Computed values

crystal & space group & case & experimental value & theory & remark & result \\
\hline
triclinic W2La2O9 & - & - & formation enthalpy -3707 kJ/mol & r²SCAN & - & ΔE_f -3.03 eV per atom \\
Cs2HfF6 (cesium hafnium fluoride) & P-3m1 & substitutional Sc on the Hf site & - & r²SCAN with HSE06 band edges & further charges may be stable & number of unpaired spins in charge state 0 1; number of unpaired spins in charge state -1 0.00 \\
Ca2Sn2S5 & Cmc21 & (100) surface, ending in Ca2Sn2S5 over Ca2Sn2S5, from the bulk band edges & - & r²SCAN+rVV10 & - & ionization potential 5.39 eV \\
zincblende InSb & F-43m & substitutional Te on the Sb site & InSb (F-43m): defect level below the conduction band 0.6 meV (for Te, shallow donor), defect level below the conduction band 1 meV (for Te, shallow donor, approximate) & r²SCAN+rVV10 with HSE06 band edges & further charges may be stable & (+/0) charge transition level above the VBM 0.36 eV; (+/0) charge transition level below the CBM 0.00 eV \\
Eu2W3O12 (europium tungsten oxide) & C2/c & (0 0 1)-oriented surface, O termination above WO, from the bulk band edges & - & r²SCAN & - & ionization potential 7.61 eV \\
NiHoO3 perovskite & Pnma & (1 0 0)-oriented surface, 2 O termination above Ho & - & r²SCAN & - & outward relaxation of surface O atoms relative to the slab center -0.17 Å \\
HfMnSi (hafnium manganese silicide) & Pnma & (0 0 1)-oriented surface, Mn termination above Si & - & r²SCAN & - & γ_surf 2.32 J/m2 \\
MnFeTe2 & P-4m2 & (001) surface, ending in Te over MnFe & - & r²SCAN+rVV10 & - & outward relaxation of surface Te atoms relative to the slab center 0.01 Å \\
BaBi2O4 & C2/m & F on O's site, site 4i at 0.34 0 0.58 & - & HSE06 & - & (+/-) charge transition level above the VBM 3.33 eV; (+/-) charge transition level below the CBM 0.38 eV \\
C & Fd-3m & substitutional Sn atom & - & r²SCAN with HSE06 band edges & - & number of unpaired spins in charge state +1 1; number of unpaired spins in charge state 0 0.00 \\
Cu3Ga3Te4Se2 & C2 & F on Te's site, site 4c at 0.08 0.75 0.09, in the growth that favours it most & - & r²SCAN+rVV10 with HSE06 band edges & - & defect formation energy at the valence band maximum (q = +1) 1.41 eV; defect formation energy at the valence band maximum (q = -1) 2.59 eV \\
Sn5Se7 (tin selenide) & C2/m & neutral Sn vacancy, Wyckoff position 4i (0.33, 0, 0.18), Sn-rich limit & - & r²SCAN+rVV10 & - & formation energy without structural relaxation 1.53 eV \\